First-principles data

1. clean NiSi(010) (Pnma setting, b the shortest axis), intact adsorbed SiH2Cl2, adsorption density 0.89 nm⁻²: r²SCAN on r²SCAN+rVV10 geometries (remark: the thin slab distorts; the surface is metastable, as it has a lower form; at best metastable, as a reacted form is lower) work function with the adsorbate present 4.87 eV
2. bare NiAl(110), intact adsorbed SiF4, coverage 1.08 per nm²: r²SCAN on r²SCAN+rVV10 geometries (remark: partly dissociated, with a bond stretched by over 18%) work function with the adsorbate present 5.59 eV
3. clean (0001) surface of ruthenium, intact adsorbed HCHO, adsorption density 0.99 nm⁻²: r²SCAN on r²SCAN+rVV10 geometries work function with the adsorbate present 4.90 eV
4. bare Cu(111), adsorbed atomic S, coverage 1.14 per nm²: r²SCAN on r²SCAN+rVV10 geometries work function with the adsorbate present 5.08 eV